amorphous Ga2O3, Ga atom (bonded to 5 O at 1.85 to 2.09 Å), defect-free, quenched sample 4 by r²SCAN with semicore states (remark: such values missed their lab check; a learned potential made the glass; the sign means little, as η is near 1) => ⁷¹Ga quadrupolar coupling constant C_Q -9.7 MHz